First-principles data

We ran DFT (r2SCAN) on Rb2O2H2SeCl4 in Cmc21 and found that its electronic part of the relative permittivity (ε$_{el}$) is 3.00, its lattice contribution to the permittivity ε$_{latt}$ is 7.06, its refr. index is 1.73, its birefringence δ is 0.224, its sub-bandgap reflectance is 0.072 and its high-frequency polarizability α$_∞$ is 23.0 Å³ per formula unit.